Simulation summary

[r2SCAN+rVV10] otherwise hydrogen-covered silicon (001)-(2×1) surface with SB steps in the nonrebonded configuration, reaction BCl3(g) → BCl2* + Cl* (dissociative adsorption) at two neighbouring atoms of a step's edge (bare Si and bare Si), 4.73 nm² cell: length of the newly formed B-Si bond in the product = 2.01 Å, length of the newly formed Cl-Si bond in the product = 2.09 Å